First-principles data

With DFT (r2SCAN), we obtain for Na4PaNp3N8 (space group #166) a density of states at the Fermi level of 0.15 per eV per atom. With DFT (r2SCAN), we obtain for LiSrN (space group #131) a N 2p orbital occupancy per atom of 4.8 and a centre of gravity of the occupied N 2p states with respect to the top of the valence band of -1.02 eV. With hybrid DFT (HSE06), we obtain for Sr2SnN2 (space group Cmce) a calculated energy gap of 0.00 eV. With r2SCAN+rVV10, we obtain for CsAgCu2Br4 (space group I222) an atomic volume of 31.2 A^3/atom.